monoclinic HfO2 [P21/c], Se on O's site, on the O site with 3 Hf neighbours at a mean 2.08 Å, net spin 1 μB at charge +3 and 0 μB at charge +2 | DD-r2SCAN (remark: it has rearranged away from the named sites; one charge is never the lowest (negative U)) | generalized coordinate change ΔQ, charge states +3/+2 3.97 amu^½ Å | ΔR$_{max}$ between charge states +3 and +2 0.26 angstrom